Calculated properties

SrLaFeO4 in No. 107 was studied in r2SCAN+U and HSE06, where its maximum thickness-shear electromechanical coupling coefficient k² equals 4.6 %, its highest transverse thin-film piezoelectric coefficient e31,f equals 1.30 C/m2 and its maximum thin-film energy harvesting figure of merit equals 7.3 GPa.
CaVSi2O7 in No. 5 was studied in r2SCAN+U and HSE06, where its maximum thickness-shear electromechanical coupling coefficient k² equals 10.2 %, its highest transverse thin-film piezoelectric coefficient e31,f equals 1.31 C/m2 and its maximum thin-film energy harvesting figure of merit equals 11.4 GPa.
Eu2MgSi2O7 in P-421m was studied in PBEsol+U, where its maximum thickness-shear electromechanical coupling coefficient k² equals 0.1 %, its highest transverse thin-film piezoelectric coefficient e31,f equals 0.15 C/m2 and its maximum thin-film energy harvesting figure of merit equals 0.35 GPa.
Within r2SCAN+rVV10 and r2SCAN, Bi2O2(TeO3) in Aem2 is found to have a maximum thickness-shear electromechanical coupling coefficient k² of 10.1 %, a highest transverse thin-film piezoelectric coefficient e31,f of 0.66 C/m2 and a maximum thin-film energy harvesting figure of merit of 2.4 GPa.